First-principles data

G0W0@r²SCAN predicts that Mg3Be2Mo2N6 (space group P-3m1) (start: r²SCAN) has a minimum direct G0W0 band gap (r2SCAN starting point) of 2.49 eV and a lowest direct bandgap relative to the fundamental bandgap (one-shot GW from r2SCAN) of 1.06 eV.
r²SCAN gives Co$_{3}$Ga (space group No. 194) a magnetic moment of 1.2 μB per atom.
r²SCAN+rVV10 gives NiNbF$_{8}$ (space group No. 13) a shear modulus of 17 GPa and a Young's modulus E of 41 GPa.
r²SCAN predicts that a (111) slab of PtZn$_{3}$ (space group No. 221) has a r2SCAN E$_{ads}$(H$_{2}$S, molecular) of -0.16 eV.